Computed values

1. ZnTaTiC(11-20) surface (No. 160), 6.1-Å-thick slab: SevenNet-0 (machine-learned potential) surface energy 2.09 J/m2
2. Rh₃Ta(0001) surface (No. 194), 8.8-Å-thick slab: TM (remark: doubtful: it includes the strain energy of another functional's geometry) surface energy 2.92 J/m2
3. AlYO₃(001) surface (No. 62), 5.2-Å-thick slab: r²SCAN surface energy 1.59 J/m2
4. Fe₂P₂O₇(010) surface (No. 14), 4.9-Å-thick slab: PBEsol surface energy 0.58 J/m2
5. Sn₃AsTe₂(110) surface (No. 139), 12.1-Å-thick slab: PBEsol surface energy 0.24 J/m2
6. Al₃PtY₃Si₂(10-10) surface (No. 189), 17.8-Å-thick slab: HSE12 (remark: doubtful: it includes the strain energy of another functional's geometry) surface energy 1.18 J/m2
7. MoTa₂Ge₂Si₄(001) surface (No. 5), 19.8-Å-thick slab: PBEsol surface energy 2.13 J/m2
8. LaFeO3 (R-3c), (11-20) surface, 10.9 Å film: HSE06 (remark: doubtful: it includes the strain energy of another functional's geometry) surface energy 0.81 J/m2
9. SnAg₂Se₃(010) surface (No. 43), 6.4-Å-thick slab: PBEsol surface energy 0.33 J/m2
10. Ag₅Pt(10-10) surface (No. 189), 17.0-Å-thick slab: LDA (remark: doubtful: it includes the strain energy of another functional's geometry) surface energy 1.48 J/m2
11. HfPo(001) surface (No. 225), 11.9-Å-thick slab: r²SCAN surface energy -1.24 J/m2
12. Ga₄Ag₂Sc₃(001) surface (No. 12), 7.3-Å-thick slab: HISS (remark: doubtful: it includes the strain energy of another functional's geometry) surface energy 1.21 J/m2
13. SrFeN2 (P21/c), (010) surface, 15.3 Å film: HSE06 (remark: doubtful: it includes the strain energy of another functional's geometry) surface energy 0.90 J/m2
14. In₂Ti₃(10-11) surface (No. 166), 3.9-Å-thick slab: PBEsol surface energy 1.61 J/m2
15. AuCu3-type Pb₃U(111) surface, 10.9-Å-thick slab: PBEsol+SOC (remark: not the ground state; doubtful) surface energy 0.63 J/m2
16. GaPtV(110) surface (No. 107), 5.9-Å-thick slab: MACE-MPA-0 (machine-learned potential) surface energy 1.54 J/m2
17. NiIrSi(001) surface (No. 129), 11.9-Å-thick slab: LDA (remark: doubtful: it includes the strain energy of another functional's geometry) surface energy 2.57 J/m2
18. CdZn3Se2Te2 (P3m1), (11-20) surface, 10.5 Å film: SevenNet-0 (machine-learned potential) surface energy 0.12 J/m2
19. Ta5Mo3 (C2/m), (010) surface, 6.4 Å film: EAM (force field) surface energy 2.47 J/m2
20. SrTiF6 (Fm-3m), (110) surface, 9.1 Å film: optB88-vdW (remark: doubtful: it includes the strain energy of another functional's geometry) surface energy 0.59 J/m2
21. Ag2CuSn (Pmmn), (100) surface, 6.9 Å film: PET-OMat-S (machine-learned potential) surface energy 0.66 J/m2
22. HgFr₂F₂Cl₂(100) surface (No. 139), 9.9-Å-thick slab: HSE06 surface energy 0.15 J/m2
23. NbZrHf₂N₄(11-20) surface (No. 166), 6.3-Å-thick slab: HSE06 (remark: doubtful: it includes the strain energy of another functional's geometry) surface energy 2.76 J/m2
24. Zn₃Cd₂S₃Se₂(11-20) surface (No. 160), 8.0-Å-thick slab: PBEsol surface energy 0.35 J/m2